Calculations on the (100) facet of MnB (manganese monoboride) in Cmcm (8.7 Å film) with SOGGA yield a DOS within ~0.2 eV of EF of 0.737 states/eV per atom, a degree of spin polarisation around EF of -17.91 % and a largest atomic spin magnetic moment of 3.136 μ_B.

Calculations on the (101) surface of Co2Al3 in I4/mmm (8.6 Å film) with PBEsol yield a DOS within ~0.2 eV of EF of 0.544 states/eV per atom, a degree of spin polarisation around EF of -5.49 % and a largest atomic spin magnetic moment of 0.722 μ_B.

Calculations on V_Gd⁰ (20-fold site) in GdCo4B in P6/mmm (36-atom cell, from the pure elements) with MACE-MPA-0 (machine-learned potential) yield a defect formation enthalpy ΔHf of 3.1 eV.

Calculations on Zn_i⁰ in LaIr3Zn2 in P6/mmm (36-atom cell) with HISS yield a DOS within ~0.4 eV of EF of 0.409 states/eV per atom.

Calculations on the GaAl2As3 (100) surface in Pmn21 (4.0 Å film) with HSE06 yield a nearest-neighbor distance averaged over all atoms of 2.390 Å, a z_max − z_min of the slab's atomic positions of 2.470 Å and a minimum interatomic distance of 2.388 Å.

With PBEsol, we obtain for a neutral Mo vacancy in MoRu4Al3 in I4/mmm (32-atom cell, from the pure elements) (remark: doubtful) a defect formation enthalpy ΔHf of 3.9 eV.

With MVS, we obtain for Zr_Ti in TiIrCo2 in P4/mmm (1 in 8) a DOS within ~0.4 eV of EF of 1.187 states/eV per atom.

With PBEsol, we obtain for the (0001) surface of Au in R-3m (21.4 Å film) a WF of 5.3 eV. In the lab, Au (Fm-3m) shows a work function of 5.1 eV (approximate value).

With HISS, we obtain for the LaPtAlSi2 (100) surface in I4mm (6.5 Å film) a WF of 4.0 eV.

With HSE06, we obtain for Pd_Rh in Mg3TiRh4 in P4/mmm (1 in 16) a DOS within ~0.4 eV of EF of 0.285 states/eV per atom.

Calculations on V_Co⁰ in NbCo2Cu in Fm-3m (32-atom cell) with r²SCAN+rVV10 yield a DOS within ~0.4 eV of EF of 0.568 states/eV per atom.

With PBEsol, we obtain for V_Si⁰ (site 2 of 3) in La2Pt3AgSi4 in P-4m2 (40-atom cell, from the pure elements) a defect formation enthalpy ΔHf of 2.2 eV.